DFT results

r²SCAN+rVV10 predicts that Br2C12Pr in Imma, no. 74 has a volume of 14.7 Å³ per atom.
r2SCAN predicts that Au4Bi6C9Zr12 in P1, no. 1 has a volume of 19.3 Å³ per atom.
r²SCAN+rVV10 gives CuLi2Mg2Rb3S5TeZn in Imm2, no. 44 a volume of 23.3 Å³ per atom.
r2SCAN gives C30CuHf12Ta24 in C2/m, no. 12 (spin polarisation off) a volume of 12.4 Å³ per atom.
r2SCAN predicts that ordered SiTe1.25Se0.75 in P21/c, no. 14 has a volume of 36.1 Å³ per atom.
r2SCAN predicts that Ag7AuF4 in P3m1, no. 156 has a volume of 14.9 Å³ per atom.
r2SCAN predicts that CoGeNb in Pnma, no. 62 has a volume of 14.0 Å³ per atom.
r2SCAN gives Ni5Zr in P63mc, no. 186 a volume of 12.3 Å³ per atom.
r2SCAN gives Pd4Rh4TeZn6 in P4mm, no. 99 a volume of 14.7 Å³ per atom.
r2SCAN predicts that AuO32Ti15 in P-1, no. 2 has a volume of 10.6 Å³ per atom.
r2SCAN gives B8Mg2Na2Tb3Zr2 in P-3m1, no. 164 a volume of 16.0 Å³ per atom.
r2SCAN predicts that AuBr28C15Hf30SbTe in Cm, no. 8 has a volume of 23.5 Å³ per atom.
r²SCAN+rVV10 predicts that PuS2 (plutonium disulfide) in P-3m1, no. 164 has a volume of 26.7 Å³ per atom.
r2SCAN gives InZr4N4 in I4/mmm a volume of 15.1 Å³ per atom.
r²SCAN+rVV10 gives As4CdMgSi2 in I-4, no. 82 a volume of 23.4 Å³ per atom.
r2SCAN predicts that IrLaO in Cmcm, no. 63 has a volume of 19.8 Å³ per atom.